Calculated properties

PBEsol on r2SCAN geometries predicts that an extra In atom in amorphous SiOₓ with x = 1.75 (mean over cells' lowest sites) (remark: not checked against measurements; the glass is a bond-switching model) has a transition level above valence band (+1/0) of 2.98 eV.
HSE06 hybrid DFT gives a C atom occupying an O lattice site adjacent to a Hf atom occupying a Ga lattice site (C$_{O}$–Hf$_{Ga}$) in β-Ga$_{2}$O$_{3}$ (C2/m, No. 12) (global-minimum configuration found for each charge state) (remark: the pair may not be bound; its two charges lie on unlike sites or axes; not checked against measurements) a transition level above valence band (+1/-1) of 3.22 eV, a pressure coefficient of the transition level's height above the valence band (+1/-1) of 18 meV/GPa and a pressure coefficient of the transition level's depth below the conduction band (+1/-1) of 28 meV/GPa.
DD-PBE0 on r2SCAN geometries gives interstitial Ti in amorphous Si$_{4}$O$_{5}$N$_{2}$ (mean over the most stable site of each cell) (remark: not checked against measurements; a learned potential made the glass) a transition level above valence band (+1/0) of 4.00 eV.
r2SCAN with HSE06 band edges gives a Rh atom occupying an Al lattice site (Rh$_{Al}$) in YAl$_{3}$N$_{4}$ (Cm, No. 8) (alloy with ordered site occupancy, 2a crystallographic site with 4 adjacent nitrogen atoms, 1.95 Å away on average) (remark: less sure for a partly filled d or f shell; the host's gap may be too narrow) a transition level above valence band (-1/-2) of 3.10 eV and a transition level below conduction band (-1/-2) of 0.61 eV.
HSE06 hybrid DFT gives a C self-interstitial (C$_{i}$) in zinc-blende SiC (spin-polarized, total moment 0 μB at charge state +2 and 1 μB at charge state +1) a transition level above valence band (+2/+1) of 1.06 eV and a transition level below conduction band (+2/+1) of 1.17 eV.
r2SCAN meta-GGA predicts that a Li atom occupying a Ga lattice site adjacent to a Mg atom occupying a Ga lattice site (Li$_{Ga}$–Mg$_{Ga}$) in wurtzite GaN (P6$_{3}$mc, No. 186) (spin-polarized, total moment 2 μB at charge state -1 and 1 μB at charge state -2) (remark: the pair isn't bound at some charges; this method missed its lab check) has a transition level above valence band (-1/-2) of 0.57 eV and a transition level below conduction band (-1/-2) of 1.79 eV.
DD-r2SCAN predicts that a Ba atom occupying a Hf lattice site adjacent to an O vacancy (Ba$_{Hf}$–V$_{O}$) in baddeleyite-type HfO$_{2}$ (global-minimum configuration found for each charge state) (remark: not checked against measurements) has a transition level above valence band (0/-1) of 5.15 eV, a pressure coefficient of the transition level's height above the valence band (0/-1) of 18 meV/GPa and a pressure coefficient of the transition level's depth below the conduction band (0/-1) of -10 meV/GPa.
HSE06 hybrid DFT predicts that a B atom occupying a Si lattice site (B$_{Si}$) in sinoite (Si$_{2}$N$_{2}$O) (spin-polarized, total moment 2 μB at charge state +1 and 1 μB at charge state 0) has a transition level above valence band (+1/0) of 0.26 eV and a transition level below conduction band (+1/0) of 6.34 eV.
DD-r2SCAN predicts that a Si atom occupying a B lattice site (Si$_{B}$) in BN (F$\bar{4}$3m, No. 216) (spin-polarized, total moment 1 μB at charge state 0 and 0 μB at charge state -1) (remark: one charge is never the lowest (negative U)) has a transition level above valence band (0/-1) of 6.00 eV and a transition level below conduction band (0/-1) of 0.68 eV.
HSE06 hybrid DFT gives a Li atom occupying a B lattice site (Li$_{B}$) in Al$_{7}$BN$_{8}$ (Cm, No. 8) (alloy with an ordered atomic arrangement) (remark: the host's gap may be too narrow) a transition level above valence band (+4/0) of 0.36 eV, a transition level below conduction band (+4/0) of 4.68 eV, a transition level above valence band (0/-1) of 0.66 eV, a transition level below conduction band (0/-1) of 4.38 eV, a transition level above valence band (-1/-2) of 1.35 eV and a transition level below conduction band (-1/-2) of 3.69 eV.
G0W0@r2SCAN + r2SCAN+rVV10 relaxation energies gives an Ir atom occupying an As lattice site (Ir$_{As}$) in monoclinic As$_{2}$Se$_{3}$ (P2$_{1}$/c, No. 14) (4e site, 3-fold Se coordination, ⟨d⟩ = 2.43 Å) (remark: a lower state may be missing; spin-orbit coupling matters here, and is left out; less sure for a partly filled d or f shell; not converged with the cell's size; not checked against measurements) a transition level above valence band (0/-2) of 1.51 eV.
HSE06 hybrid DFT gives vanadium (V, which isn't a vacancy) on Sn's site in α-SnO (P4/nmm) (remark: an unsure finite-size correction; less sure for a partly filled d or f shell; a charge may not be stable; this method missed its lab check) a transition level above valence band (+1/0) of 0.01 eV and a transition level below conduction band (+1/0) of 0.32 eV.
r2SCAN with HSE06 band edges predicts that an As atom occupying an O lattice site (As$_{O}$) in rhombohedral YOF (R$\bar{3}$m, No. 166) (remark: an unsure finite-size correction; the carriers may be the host's own; a charge may not be stable; the host's gap may be too narrow; this method missed its lab check) has a transition level above valence band (+7/+5) of 0.95 eV and a transition level below conduction band (+7/+5) of 5.69 eV.
r2SCAN meta-GGA predicts that a Pb atom occupying a Zn lattice site (Pb$_{Zn}$) in sphalerite ZnSe (global-minimum configuration found for each charge state) (remark: not checked against measurements) has a transition level above valence band (+2/+1) of 0.01 eV, a pressure coefficient of the transition level's height above the valence band (+2/+1) of -4 meV/GPa and a pressure coefficient of the transition level's depth below the conduction band (+2/+1) of 69 meV/GPa.
DD-PBE0 on r2SCAN geometries gives an extra Mo atom in amorphous SrTiO3 (mean over cells' lowest sites) (remark: not checked against measurements; a learned potential made the glass; an electronic state is unsure) a transition level above valence band (+1/0) of 4.16 eV.
HSE06 hybrid DFT gives a H atom occupying an As lattice site (H$_{As}$) in ordered AlSb$_{0.75}$As$_{0.25}$ (P$\bar{4}$3m, No. 215) (alloy with an ordered atomic arrangement) (remark: spin-orbit coupling matters here, and is left out) a transition level above valence band (+2/0) of 0.57 eV, a transition level below conduction band (+2/0) of 0.86 eV, a transition level above valence band (0/-2) of 1.09 eV and a transition level below conduction band (0/-2) of 0.33 eV.
DD-RSH-CAM gives a Ti interstitial defect (Ti$_{i}$) in rhombohedral Bi$_{2}$Te$_{3}$ (remark: a lower state may be missing; spin-orbit coupling matters here, and is left out; less sure for a partly filled d or f shell; a charge may not be stable; this method missed its lab check) a transition level above valence band (+3/+2) of 0.08 eV and a transition level below conduction band (+3/+2) of 0.62 eV.
r2SCAN with HSE06 band edges gives an As atom occupying a Se lattice site (As$_{Se}$) in ordered Mg$_{0.25}$Zn$_{0.75}$Se (P$\bar{4}$3m, No. 215) (alloy with an ordered atomic arrangement) (remark: a charge may not be stable; the host's gap may be too narrow; this method missed its lab check) a transition level above valence band (+2/+1) of 0.08 eV, a transition level below conduction band (+2/+1) of 2.56 eV, a transition level above valence band (+1/0) of 0.23 eV and a transition level below conduction band (+1/0) of 2.41 eV.
r2SCAN meta-GGA gives a Ga atom occupying an Al lattice site adjacent to a H interstitial defect (Ga$_{Al}$–H$_{i}$) in sapphire (Al$_{2}$O$_{3}$) (spin-polarized, total moment 1 μB at charge state 0 and 0 μB at charge state -1) (remark: one charge is never the lowest (negative U); this method missed its lab check) a transition level above valence band (0/-1) of 3.78 eV and a transition level below conduction band (0/-1) of 3.37 eV.
HSE06 hybrid DFT predicts that a C atom occupying a Si lattice site adjacent to a Mg atom occupying a Si lattice site (C$_{Si}$–Mg$_{Si}$) in β-Si$_{3}$N$_{4}$ (global-minimum configuration found for each charge state) (remark: not checked against measurements) has a transition level above valence band (-1/-2) of 2.21 eV, a pressure coefficient of the transition level's height above the valence band (-1/-2) of 2 meV/GPa and a pressure coefficient of the transition level's depth below the conduction band (-1/-2) of 11 meV/GPa.
DD-RSH-CAM predicts that In on La's site in cubic La2O3 (Ia-3) (on the 8a site with 6 O neighbours at a mean 2.45 Å) (remark: r2SCAN misplaces the host's 4f levels; the host's gap may be too wide) has a transition level above valence band (0/-2) of 4.79 eV and a transition level below conduction band (0/-2) of 1.42 eV.
r2SCAN with HSE06 band edges gives an Ir atom occupying a Te lattice site (Ir$_{Te}$) in paratellurite (TeO$_{2}$) (remark: spin-orbit coupling matters here, and is left out; less sure for a partly filled d or f shell; the host's gap may be too narrow) a transition level above valence band (-1/-3) of 2.75 eV and a transition level below conduction band (-1/-3) of 1.42 eV.
G0W0@r2SCAN + r2SCAN relaxation energies predicts that a Cl interstitial defect (Cl$_{i}$) in ordered Ga$_{0.75}$Al$_{0.25}$P (P$\bar{4}$3m, No. 215) (alloy with an ordered atomic arrangement) (remark: a lower state may be missing; not converged with the cell's size; not checked against measurements) has a transition level above valence band (+1/-1) of 1.50 eV.
r2SCAN meta-GGA gives an O vacancy adjacent to a Si vacancy (V$_{O}$–V$_{Si}$) in low quartz (SiO$_{2}$) (global-minimum configuration found for each charge state) (remark: depends on the cell's size; not checked against measurements) a transition level above valence band (-1/-2) of 3.17 eV, a pressure coefficient of the transition level's height above the valence band (-1/-2) of -302 meV/GPa and a pressure coefficient of the transition level's depth below the conduction band (-1/-2) of 395 meV/GPa.